| Formula | Space group | System | Theory | Remark | Result |
|---|---|---|---|---|---|
| alpha-aluminium oxide | R$\bar{3}$c | copper-magnesium pair (Cu$_{i}$–Mg$_{Al}$), charge -1, spin 1/2, about C3 symmetry, nucleus: O with 3 Al at 1.79 to 1.85 Å and 1 Mg at 2.20 Å, 1.79 Å from the atom with the most spin, mean of 3 alike | PBEsol on HSE06 geometries | this charge is never the stable one | isotropic ¹⁷O hyperfine constant A$_{iso}$ -33.8 MHz; ¹⁷O dipolar hyperfine coupling T (A∥ = a$_{iso}$ + 2T) -1.95 MHz; ¹⁷O quadrupole coupling constant 2.62 MHz; atomic spin population (Voronoi partitioning) 0.015 electrons |
| In-Zn-O in the amorphous phase (In:Zn at. ratio 1:5) | - | O atom (bonded to 4 Zn; 2.79 Å from the defect) at interstitial H (charge -1; as H on metal; nearest metals In at 1.8 Å, Zn at 2.7 Å, In at 2.8 Å, Zn at 2.9 Å and Zn at 2.9 Å) | LAK on r2SCAN geometries | such values missed their lab check; a learned potential made the glass; usually not the lowest form at this charge; includes a lasting rearrangement of the glass | ¹⁷O quadrupole coupling constant (C_Q) -2.16 MHz |
| the gas-phase dissociative electron attachment e⁻ + ZrCp(NH2)2 → ZrCp(NH2)⁻ + NH2 | - | - | CCSD(T)//ωB97X-D3(BJ) | not checked against measurements; a ground state's spin is unsure; spin-contaminated | reaction threshold energy from thermochemistry at 0 K 3.89 eV |
| Cl-terminated Si$_{0.5}$Ge$_{0.5}$(100)-(2×1) (one Cl per dimer atom) | - | F atom (bonded to Si of the surface) of reacted XeF2 (split into Xe (with no bond to the surface), F (on Ge and Si) and F (on Si)), coverage 0.82 per nm² | HSE06 ΔSCF on r2SCAN+rVV10 geometries | its lab check passed, but had no case like this; one random arrangement of the alloy; other products may be lower | binding energy E$_{b}$ of the fluorine 1s level with respect to the vacuum level of the surface without adsorbates (calibrated to one measured line) 690.66 eV |
| HfO2 | Pca21 | C on O's site next to F on O's site, charge +2, spin 1/2, on the O site with 3 Hf at a mean 2.10 Å and the O site with 3 Hf at a mean 2.10 Å, about C1 symmetry, nucleus: Hf with 6 O at 2.09 to 2.30 Å and 1 C at 2.23 Å, 2.23 Å from the atom with the most spin | r2SCAN on HSE06 geometries | the electron may be partly the host's own; the isotropic part lacks core polarization | ¹⁷⁷Hf Fermi contact hyperfine interaction 26.5 MHz; ¹⁷⁷Hf anisotropic hyperfine parameter b (A∥ = a + 2b) 7.28 MHz |
| diamond cubic Si | Fd-3m | Te on Si's site next to Te on Si's site, in its lowest form at each charge | DD-r2SCAN | - | defect relaxation volume for q = 0 22.9 Å³; strain derivative of the formation energy in charge state 0 under tensile biaxial strain in the (001) plane -179 meV/%; strain derivative of the defect formation energy for uniaxial stress along [110] (tensile strain positive), charge state 0, minimum over defect orientations -85 meV/%; maximum ∂E$_{form}$/∂ε over orientations, uniaxial tension along [110] with lateral relaxation, charge state 0 -83 meV/% |
| monoclinic zirconium oxide | - | lead-on-zirconium substitution (PbZr), net spin 1 μB at charge -1 and 0 μB at charge -2 | r2SCAN meta-GGA | one charge is never the lowest (negative U); such values missed their lab check | free-to-bound emission linewidth at 0 K (electron capture in charge state -1) 0.54 eV |
| reaction Al(Me-amd)(C2H5)2* → Al(C2H5)2* + Me-amd* on Al/Cu-terminated θ-CuAl2(101) | - | Me-amd: N,N'-dimethylacetamidinate | harmonic transition-state theory on RPBE//rev-vdW-DF2 | the reactant is unbound in this method, so this means little | log10 k$_{f}$(200 °C) in s⁻¹ 11.1; log10 k$_{f}$(300 °C) in s⁻¹ 11.5; log10 k$_{f}$(400 °C) in s⁻¹ 11.7 |
| In-Zn-O in the amorphous phase (In:Zn at. ratio 1:1) | - | Zn atom (bonded to 4 O; 3.84 Å from the defect) at interstitial H (charge +1; as a hydroxyl; nearest metals In at 2.6 Å, In at 2.7 Å, In at 2.7 Å, In at 2.8 Å and In at 2.9 Å) | LAK on r2SCAN geometries | such values missed their lab check; a learned potential made the glass | ⁶⁷Zn quadrupolar coupling constant C_Q 10.1 MHz |
| pristine TiN(100) | - | C atom (bonded to 3 H and F) of intact adsorbed CH3F, coverage 0.86 per nm² | PBEsol ΔSCF on r2SCAN+rVV10 geometries | not checked against measurements; the hole is probably overscreened in this small cell | vacuum-referenced C 1s BE shift (adsorbate-free substrate's work function added) from the gas-phase CH$_{3}$F value for C with bonds to 3 H and F -2.76 eV |
| a-SiO$_{2}$ with OH:Si = 1:6 (Si$_{36}$O$_{75}$H$_{6}$ cell) | - | reaction Si-OH + H2S → Si-SH + H2O of one molecule with one Si-OH bond, at one 1.61 Å bond picked as typical, with the attacked Si bonded to 4 O, and the leaving O to 1 H and 1 Si at an angle of 120° to the bond | r2SCAN on r2SCAN+rVV10 geometries | the same calculation in r2SCAN+rVV10 missed its lab check on reaction energies; the glass is a bond-switching model | reaction energy (relative to the gas-phase molecule and pristine glass, by-product in the gas phase, negative if exothermic) 0.81 eV |
| reaction Mo(CH2CHCH2)Cp(CO)2* → Mo(cyclo[CCHCHCHCH])(CH2CHCH2)(CO)2* + H* on Mo(321) precovered with 6.6 CO per nm² | - | 1.67 nm² cell | optB88-vdW//rev-vdW-DF2 | the same calculation in rev-vdW-DF2 missed its lab check on clean surfaces' barriers; the barrier may be far too high, as the path may not begin at the reactant's lowest pose; the barrier may be too low, as DFT didn't follow the whole path; the clean surface was searched harder than the layer | transition-state energy relative to that on the clean surface, both referenced to the gas phase 2.14 eV |
| beta-gallia | - | calcium-on-gallium substitution (CaGa), charge 0, spin 1/2, on the Ga site with 6 O at a mean 2.00 Å, about C1 symmetry, nucleus: Ca with 6 O at 2.14 to 2.32 Å, part of the defect, 2.32 Å from the atom with the most spin | DD-PBE0 on HSE06 geometries | - | calcium-43 NQCC -4.00 MHz; atomic spin population (Voronoi partitioning) -0.001 electrons |
| zinc blende gallium(III) phosphide | F$\bar{4}$3m | vacancy-magnesium pair (VGa–MgGa), in its lowest form at each charge | r2SCAN meta-GGA | the pair may not be bound; not checked against measurements | lowest eigenvalue of the elastic dipole tensor in charge state -4, with the Fermi level at the VBM (positive for lattice expansion) -2.8 eV; elastic dipole P$_{mid}$ (intermediate eigenvalue, positive for outward expansion of the crystal), charge -4, E$_{F}$ = VBM -1.8 eV; maximum eigenvalue of the elastic dipole tensor P$_{ij}$ for q = -4 and E$_{F}$ = E$_{VBM}$ (positive = expansive) -1.1 eV |
| SiC (silicon carbide) | F$\bar{4}$3m | Ni_Si at the C-core Lomer edge dislocation, Burgers vector 1/2⟨110⟩, line along ⟨110⟩, glide plane (001), core structure: 5/7 ring, one defect per 12.3 Å of line | r2SCAN meta-GGA | this method missed its lab check in Si; the crystal between the cell's cores is strongly sheared | defect–dislocation interaction energy, attraction counted as positive, Fermi energy 0.34 eV above the valence band edge 1.63 eV; defect–dislocation interaction energy, attraction counted as positive, Fermi energy 1.66 eV above the valence band edge 1.32 eV |
| InGaZnO$_{4}$ quenched into the amorphous state at 270 K ps⁻¹ | - | O atom (bonded to 2 In, 1 Ga and 1 Zn; 3.46 Å from the defect) at interstitial H (charge -1; as a hydroxyl; nearest metals In at 2.4 Å, In at 2.6 Å, Zn at 2.6 Å, Zn at 2.8 Å and Ga at 2.9 Å) | r2SCAN meta-GGA | not checked against measurements; a learned potential made the glass; it may ionize in a larger cell; metals trap two of the electrons, and in HSE06 such forms are almost never as stable as charge +1; includes a lasting rearrangement of the glass; without the cell's charged background, about 0.2 eV higher per unit of positive charge; with the core hole its sign may differ | O 1s XPS binding energy shift (initial-state approximation) referenced to the mean of all O sites in the defect-free film -0.11 eV; initial-state O 1s core-level binding energy shift relative to the same atom in the defect-free structure 0.15 eV |
| ordered Hf$_{0.5}$Zr$_{0.5}$O$_{2}$ | Pc | tantalum-nitrogen pair (TaHf–NO), polar orthorhombic phase, Hf and Zr in alternate (001) planes, charge +1, spin 1/2, on the O site with 2 Hf and 1 Zr at a mean 2.11 Å, about C1 symmetry, nucleus: Ta with 1 N at 2.00 Å and 6 O at 2.01 to 2.17 Å, part of the defect, 2.0 Å from the atom with the most spin | PBEsol on HSE06 geometries | transition-metal guests' couplings missed their lab check; this charge is never the stable one; the isotropic part lacks core polarization | anisotropic hf constant b(¹⁸¹Ta) (defined by A∥ = a + 2b) 2.11 MHz |
| AuAl$_{2}$ (purple gold) | Fm$\bar{3}$m | free-standing wire, 0.57 nm across and running along [110],, 6 atoms per repeat, as Al4Au2, 300 K, current along the wire | r2SCAN meta-GGA | not checked against measurements; partly reconstructed from the ideal cut; magnetic here, unlike the bulk, perhaps spuriously; another spin state competes | ballistic conductance at E − E$_{F}$ = -0.2 eV 2.57 G₀; ballistic conductance at E − E$_{F}$ = -0.1 eV 0.727 G₀; ballistic conductance at E − E$_{F}$ = +0.1 eV 1.31 G₀; ballistic conductance at E − E$_{F}$ = +0.2 eV 2.25 G₀ |
| Ga at the (10$\bar{1}$2)[1$\bar{2}$10] symmetric tilt grain boundary of hcp Ru | - | one solute atom per 0.69 nm² | r2SCAN meta-GGA | not checked against measurements | segregation energy to the free surface, referenced to a substitutional solute in bulk Ru, most favourable site on either fracture surface (negative favours segregation) -1.80 eV |
| In-Ga-O in the amorphous phase (In:Ga at. ratio 1:2) | - | Ga atom (bonded to 5 O; 3.20 Å from the defect) at an O vacancy holding one H (charge -1; as H on metal; the missing O was bonded to 1 In and 2 Ga; nearest metals Ga at 1.6 Å, In at 1.7 Å, Ga at 2.1 Å, Ga at 3.2 Å and Ga at 3.8 Å) | r2SCAN meta-GGA | such values missed their lab check; a learned potential made the glass; metals trap two of the electrons, and in HSE06 such forms are almost never as stable as charge +1 | ⁷¹Ga C_Q 16.3 MHz; electric field gradient asymmetry parameter 0.73 |
| Rh(acac)(cod) adsorbed on Rh(211) precovered with 7.9 O per nm² | - | 1.78 nm² cell, acac: acetylacetonate, cod: 1,5-cyclooctadiene | optB88-vdW//rev-vdW-DF2 | the same calculation in rev-vdW-DF2 missed its lab check on clean surfaces; the surface itself rearranges; the clean surface was searched harder than the layer; it binds differently on the clean surface | change in adsorbate binding energy from the clean surface (positive = weakened, negative = strengthened) 1.45 eV |
| periodic bulk crystal of CoCl$_{2}$ | R-3m | etch reaction CoCl2(s) + 2 HNMe2(g) → Co(NMe2)2(g) + 2 HCl(g) | r2SCAN+rVV10 | - | overall energy of reaction per atom etched 4.33 eV |
| ferroelectric Pca2_1 Hf$_{0.5}$Zr$_{0.5}$O$_{2}$(001) film sandwiched between Ti-terminated TiN(111) electrodes under short-circuit conditions | - | 8 cation planes thick, ordered alloy, rock-salt TiN strained to fit the film, abrupt single-domain model, polarization counted from cubic fluorite, with Ta in place of all the outermost cations and 1/2 O added for each outermost cation at its top interface, polarized away from the top interface | LDA on r2SCAN+rVV10 geometries | not checked against measurements; the film became distorted at an interface; the reference film became distorted at an interface | change in conduction band offset at the top electrode relative to the stoichiometric interface 0.36 eV |
| ferroelectric lithium tantalate | - | niobium-on-lithium substitution (NbLi) | DD-RSH-CAM | - | spectral width of the emission at room temperature (h⁺ capture, initial q = +3) 0.78 eV |